First-principles data

non-crystalline SiO2 carrying 4.1 OH per nm² of surface, N atom (in C9H24HfN3; bonded to 2 C and Hf; one of 2 alike) of the adsorbed product of the step O-H* + Hf(NEtMe)4 → O-Hf(NEtMe)3* + HNEtMe, coverage 0.69 × 10¹⁴ cm⁻²
functional: PBEsol ΔSCF on r²SCAN+rVV10 geometries
remark: its lab check passed, but had no case like this; one small patch, and a learned potential made the glass; the surface is metastable, as it has a lower form; the product may have lower forms
core-level N 1s binding energy (from the vacuum level of the adsorbate-free surface, calibrated to one measured line): 403.45 eV

clean β-Si3N4(0001) surface, N atom (bonded to 2 C and Hf) of intact adsorbed Hf(NMe2)4, coverage 0.67 × 10¹⁴ cm⁻²
functional: PBEsol ΔSCF on r²SCAN+rVV10 geometries
remark: its lab check passed, but had no case like this; the surface is metastable, as it has a lower form; partly dissociated, with a bond stretched by over 18%
core-level N 1s binding energy (from the vacuum level of the adsorbate-free surface, calibrated to one measured line): 403.59 eV
core-level N 1s binding-energy shift (relative to the substrate's own line): 0.78 eV